Computed values

DFT-r2SCAN run on GePoO4 (I41/amd) finished: m* of holes parallel to the (001) plane = 0.54 m₀, effective mass of holes in the c direction = 6.7 m₀
DFT-r2SCAN run on MnNi5 (Cmmm) finished: absorption cross section per unit volume of a small sphere in water from 400 to 700 nm = 14 μm²/μm³, absorption cross section per unit volume of a small sphere in water from 700 to 1350 nm = 4.2 μm²/μm³
r2SCAN+rVV10 run on C15H10O2 (P-1) finished: me* = 8.20 m₀
r2SCAN+U run on RbNiCrF6 (P312) finished: in-plane electron effective mass m*ab = 17 m₀, c-axis electron effective mass = 19 m₀
r2SCAN+rVV10 run on Ag3InZrTe4 (P-43m) finished: shortest Zr–Te bond length = 2.74 Å, shortest Ag–Te bond length = 2.86 Å, shortest In–Te bond length = 3.09 Å
DFT-r2SCAN run on Ag6Au2Sb (Immm) finished: elastic stiffness constant C11 = 128 GPa, elastic stiffness constant C12 = 73.3 GPa, elastic stiffness constant C13 = 94.6 GPa, elastic stiffness constant C22 = 153 GPa, elastic stiffness constant C23 = 91.5 GPa, elastic stiffness constant C33 = 117 GPa
DFT-r2SCAN run on Sc2NiPt (Amm2) finished: perceptual lightness L* = 79, a* (CIELAB colour) = -2, b* value = 4, CIELAB chroma C* = 5
DFT-r2SCAN run on Zr4AuGa (P4/mcc) finished: shear modulus of elasticity = 34.7 GPa, modulus of elasticity = 94.9 GPa, Poisson's ratio σ = 0.37, D_calc = 8.41 g/cm3, modulus of hydrostatic compression = 118 GPa, universal anisotropic index = 1.1
DFT-r2SCAN run on LaYMg2 (P4/mmm) finished: interband part of Im ε(ω) at a photon energy of 3 eV = 10, interband part of Im ε(ω) at a photon energy of 5 eV = 4.0
DFT-HSE06 run on C16H12ClFO2S (P-1) finished: calculated minimum direct band gap = 3.50 eV, calculated Eg^SOC = 3.44 eV
r2SCAN+rVV10 run on In3Te4 (R-3m) finished: shear modulus of elasticity = 16.7 GPa, modulus of elasticity = 43.1 GPa, Poisson's ratio σ = 0.29, D_calc = 6.55 g/cm3, modulus of hydrostatic compression = 31.4 GPa, universal anisotropic index = 0.84
DFT-r2SCAN run on Ir3Pt (R-3m) finished: resistivity × MFP, worst axis = 6.54 ×10⁻¹⁶ Ω m²
DFT-r2SCAN run on Ag4Au5In (P4/mmm) finished: Vzz(In) = -4.58 ×10²¹ V/m², η of the EFG at In = 0.00, abs(CQ) for In = 85.4 MHz, highest NQR transition frequency for In = 14.2 MHz
DFT-r2SCAN run on La4RhZn (F-43m) finished: interband part of Im ε(ω) at a photon energy of 3 eV = 10, interband part of Im ε(ω) at a photon energy of 5 eV = 5.6
r2SCAN+rVV10 run on NpI2Br2 (P2/m) finished: atomic volume = 39 A^3/atom
DFT-r2SCAN run on PdSnGe (F-43m) finished: unscreened plasma frequency = 6.60 eV, Fermi-surface rms average of vF = 9.98 ×10⁵ m/s, bulk resistivity × electron mean free path = 11.5 ×10⁻¹⁶ Ω m²
DFT-r2SCAN run on BaSr11 (P4/mmm) finished: nearest-neighbour Sr–Sr distance = 4.32 Å, shortest Ba–Sr bond length = 4.35 Å
DFT-r2SCAN run on YbRhGe (Pnma) finished: B0 = 113 GPa
DFT-r2SCAN run on CsIrO4 (I41/a) finished: energy above the ground-state hull = 94 meV atom⁻¹, E_coh per atom = 4.12 eV/atom, D_calc = 5.01 g/cm3, formation enthalpy with spin-orbit coupling = -0.936 eV/atom
DFT-r2SCAN run on Na17Al5O16 (Cm) finished: Al 3p electron count per atom (filled states) = 0.8, Al 3p-band center vs. VBM (occupied states) = -2.59 eV, O 2p electron count per atom (filled states) = 5.3, O 2p-band center vs. VBM (occupied states) = -1.48 eV
r2SCAN shifted to the HSE06 gap run on LaCuS2 (Pnma) finished: calculated absorption edge offset above Eg = 0.16 eV, energy at which direct absorption first reaches 10 per micrometre = 2.99 eV, α at 589 nm (direct transitions only) = 0.00 per μm, ideal solar cell efficiency for a 0.5 μm thick absorber with direct absorption only = 7.1 %
DFT-r2SCAN run on ordered Hf2.5Zr0.5Zn2 (P4/mmm) finished: shortest Hf–Zn bond length = 2.84 Å, shortest Hf–Zr bond length = 3.14 Å
DFT-r2SCAN run on La6Zn5In (Cmmm) finished: elastic stiffness constant C11 = 86.4 GPa, elastic stiffness constant C12 = 20.2 GPa, elastic stiffness constant C13 = 38.3 GPa, elastic stiffness constant C22 = 85.8 GPa, elastic stiffness constant C23 = 38.5 GPa, elastic stiffness constant C33 = 64.4 GPa
DFT-r2SCAN run on YZrFe2Ge2C (Cm) finished: net spin moment = 0.0 μ_B/atom
DFT-r2SCAN run on YAg6O8Cl (Fm-3m) finished: reflectance trough wavelength = 610 nm, reflectivity at the dip wavelength = 19 %
DFT-r2SCAN run on KZn2Ge2 (I4/mmm) finished: mean Bader basin volume V_Bader of K = 18.0 Å³, mean Bader basin volume V_Bader of Zn = 17.1 Å³, mean Bader basin volume V_Bader of Ge = 24.9 Å³
DFT-r2SCAN run on NbV2Co9 (P4/mmm) finished: atomic volume = 11 A^3/atom
r2SCAN+U run on RaFeO3 (R3m) finished: energy separation to the next valence band of the same spin = 0.00 eV
DFT-r2SCAN run on La2ScPt4Ge3 (P-4m2) finished: mean ε2 over 800–2500 nm (interband only, no Drude term) = 29
r2SCAN+rVV10 shifted to the HSE06 gap run on RbZn2NpCl8 (R-3) finished: energy at which direct absorption first reaches 1 per micrometre = 4.92 eV, calculated absorption edge offset above Eg = 1.04 eV, energy at which direct absorption first reaches 10 per micrometre = 5.10 eV, α at 589 nm (direct transitions only) = 0.00 per μm, ideal solar cell efficiency for a 0.5 μm thick absorber with direct absorption only = 0.0 %
DFT-r2SCAN run on V4WMn (P2/m) finished: unsigned on-site spin magnetic moment (Mn, w/ SOC) = 2.47 μB
DFT-r2SCAN run on La2Ag4Zn3Al (P-4m2) finished: interband part of Im ε(ω) at a photon energy of 0.5 eV = 123, interband part of Im ε(ω) at a photon energy of 0.75 eV = 55, interband part of Im ε(ω) at a photon energy of 1 eV = 35, interband part of Im ε(ω) at a photon energy of 1.25 eV = 25, interband part of Im ε(ω) at a photon energy of 1.5 eV = 19, interband part of Im ε(ω) at a photon energy of 2 eV = 13